Calculated properties

gas-phase ion-pair formation e⁻ + CoF(iPr-amd) → CoF⁻ + iPr-amd⁺ (rearranged) + e⁻, iPr-amd: N,N'-diisopropylacetamidinato | PBE0-D3(BJ)//ωB97X-D3(BJ) (remark: not checked against measurements) | Eth (thermochemical, 0 K) 8.14 eV
the gas-phase dissociative ionization e⁻ + Y(iPr-fmd)3 → Y(iPr-fmd)2 + iPr-fmd⁺ (rearranged) + 2 e⁻, iPr-fmd: N,N'-diisopropylformamidinato | B2GP-PLYP-D3(BJ)//ωB97X-D3(BJ) (remark: not checked against measurements) | Eth (thermochemical, 0 K) 11.03 eV
gas-phase ion-pair formation e⁻ + Cu(thd)2 → Cu(thd)⁺ + thd⁻ + e⁻, thd: 2,2,6,6-tetramethyl-3,5-heptanedionato | r2SCAN-D4//ωB97X-D3(BJ) (remark: not checked against measurements) | Eth (thermochemical, 0 K) 7.82 eV
gas-phase DEA channel NbF5(OH2) + e⁻ → NbF5⁻ + H2O | CCSD(T)//ωB97X-D3(BJ) (remark: not checked against measurements) | Eth (thermochemical, 0 K) -1.08 eV
gas-phase dissociative ionization e⁻ + MoCl(NCMe)2 → MoCl(NCMe) + MeCN⁺ + 2 e⁻, NCMe: acetonitrile | ωB97M-V//ωB97X-D3(BJ) (remark: not checked against measurements; unsure, as CCSD(T) disagrees; a ground state's spin is unsure) | Eth (thermochemical, 0 K) 13.60 eV
gas-phase dissociative electron attachment e⁻ + Zr(NMe2)3(O2CH) → Zr(NMe2)3⁻ + O2CH | PBE0-D3(BJ)//ωB97X-D3(BJ) (remark: not checked against measurements) | Eth (thermochemical, 0 K) 5.38 eV
the gas-phase dissociative ionization e⁻ + PMe2(NEtMe) → PMe2⁺ + NEtMe + 2 e⁻ | B2GP-PLYP-D3(BJ)//ωB97X-D3(BJ) (remark: not checked against measurements) | Eth (thermochemical, 0 K) 10.81 eV
polar dissociation of an isolated Ru(CO)3(OH2) molecule to Ru(CO)2(OH2)⁻ and CO⁺ by electron impact | CCSD(T)//ωB97X-D3(BJ) (remark: not checked against measurements; some of this molecule's thresholds have a large triples correction) | Eth (thermochemical, 0 K) 14.62 eV
gas-phase dissociative electron attachment e⁻ + Al(OH)(Me-amd)2 → Al(Me-amd)2 + OH⁻, Me-amd: N,N'-dimethylacetamidinato | r2SCAN-D4//ωB97X-D3(BJ) (remark: not checked against measurements) | Eth (thermochemical, 0 K) 3.82 eV
the gas-phase ion-pair formation e⁻ + NbCl4(OiPr) → NbCl4⁻ + OiPr⁺ (rearranged) + e⁻ | r2SCAN-D4//ωB97X-D3(BJ) (remark: not checked against measurements) | Eth (thermochemical, 0 K) 6.69 eV
gas-phase dissociative ionization e⁻ + Cu(nacnac)(PF3) → Cu(PF3)⁺ + nacnac + 2 e⁻, nacnac: N,N'-dimethyl-2,4-pentanediiminato | ωB97M-V//ωB97X-D3(BJ) (remark: not checked against measurements) | Eth (thermochemical, 0 K) 10.79 eV
gas-phase ion-pair formation e⁻ + RuCpH(CO) → RuH(CO)⁺ + Cp⁻ + e⁻ | CCSD(T)//ωB97X-D3(BJ) (remark: not checked against measurements; some of this molecule's thresholds have a large triples correction) | Eth (thermochemical, 0 K) 10.26 eV
gas-phase dissociative electron attachment e⁻ + Sn(hmds)(OH) → Sn(OH)⁻ + hmds, hmds: bis(trimethylsilyl)amido | r2SCAN-D4//ωB97X-D3(BJ) (remark: not checked against measurements) | Eth (thermochemical, 0 K) 2.37 eV
gas-phase ion-pair formation e⁻ + SiMe3(OtBu) → SiMe3⁺ + OtBu⁻ + e⁻ | CCSD(T)//ωB97X-D3(BJ) (remark: not checked against measurements) | Eth (thermochemical, 0 K) 9.52 eV
gas-phase dissociative ionization e⁻ + LaCl2(NHtBu) → LaCl(NHtBu)⁺ + Cl + 2 e⁻ | B2GP-PLYP-D3(BJ)//ωB97X-D3(BJ) (remark: not checked against measurements) | Eth (thermochemical, 0 K) 10.41 eV
gas-phase dissociative ionization e⁻ + GeCl(NMe2) → GeCl + NMe2⁺ (rearranged) + 2 e⁻ | ωB97M-V//ωB97X-D3(BJ) (remark: not checked against measurements) | Eth (thermochemical, 0 K) 9.03 eV